First-principles data

Crystal & Symmetry & System & Functional & Result \\
\hline
KB6 & Pm-3m & - & r²SCAN & shear modulus 113 GPa; Young's modulus 266 GPa \\
AgPd2 & Immm, orthorhombic & spin-orbit: if heavy & phonons alone in r2SCAN, at 300 K & phonon-limited resistivity at 300 K 5.82 μΩ cm; mean free path of electrons at 300 K in r2SCAN, with any correction for spin-orbit coupling 21.4 nm \\